{"compound": "BaSrCu3O5", "space_group": "Amm2", "system": "-1% biaxial strain in the (001) plane", "method": "r²SCAN", "remark": "without LO-TO splitting", "top zone-centre optical mode [cm^-1]": 589}
{"compound": "tetragonal Al3Ni2Ru", "space_group": "No. 123", "method": "HSE06", "remark": "without LO-TO splitting", "top zone-centre optical mode [cm^-1]": 403}
{"compound": "hexagonal Fr6Se2IBr", "space_group": "No. 187", "method": "PET-MAD-S 1.6 (machine-learned potential)", "remark": "without LO-TO splitting", "top zone-centre optical mode [cm^-1]": 155}
{"compound": "tetragonal CdPd5", "space_group": "No. 123", "method": "PET-OMat-S (machine-learned potential)", "remark": "without LO-TO splitting", "top zone-centre optical mode [cm^-1]": 196}
{"compound": "BaNi2P2", "space_group": "I4/mmm", "system": "at 3 GPa", "method": "CHGNet 0.3.0 (machine-learned potential)", "remark": "without LO-TO splitting", "top zone-centre optical mode [cm^-1]": 277}
{"compound": "Na2PtSe2", "space_group": "Cmc21", "method": "HSE06", "remark": "without LO-TO splitting", "top zone-centre optical mode [cm^-1]": 229}
{"compound": "CoInSi", "space_group": "P21/m", "system": "+2% biaxial strain in the (010) plane", "method": "PBEsol", "remark": "without LO-TO splitting", "top zone-centre optical mode [cm^-1]": 404}
{"compound": "rhombohedral CrRbF6", "space_group": "No. 148", "system": "-3.6% biaxial strain in the (0001) plane", "method": "r²SCAN", "remark": "without LO-TO splitting", "top zone-centre optical mode [cm^-1]": 668}
{"compound": "cubic CuWTaTi", "space_group": "No. 216", "method": "HSE06", "remark": "without LO-TO splitting", "top zone-centre optical mode [cm^-1]": 239}
{"compound": "monoclinic ScPS2", "space_group": "No. 8", "method": "PBEsol", "remark": "without LO-TO splitting", "top zone-centre optical mode [cm^-1]": 448}
{"compound": "tetragonal ScY3Mg2", "space_group": "No. 123", "system": "+1.5% uniaxial strain along [100]", "method": "PET-OMAD-S (machine-learned potential)", "remark": "without LO-TO splitting", "top zone-centre optical mode [cm^-1]": 220}
{"compound": "trigonal ordered Ga0.25Al0.75As", "space_group": "No. 156", "system": "on the lattice of InAl3As4", "method": "rev-vdW-DF2", "remark": "without LO-TO splitting", "top zone-centre optical mode [cm^-1]": 348}
{"compound": "hexagonal Sc2PBi", "space_group": "No. 194", "method": "PBEsol", "remark": "without LO-TO splitting", "top zone-centre optical mode [cm^-1]": 337}
{"compound": "cubic RhIr3", "space_group": "No. 221", "method": "PBEsol", "remark": "without LO-TO splitting", "top zone-centre optical mode [cm^-1]": 215}
{"compound": "rhombohedral Cd3Mg2S3Se2", "space_group": "No. 160", "method": "PBEsol", "remark": "without LO-TO splitting", "top zone-centre optical mode [cm^-1]": 354}
{"compound": "LiAl2", "space_group": "Fm-3m", "method": "LDA", "remark": "without LO-TO splitting", "top zone-centre optical mode [cm^-1]": 482}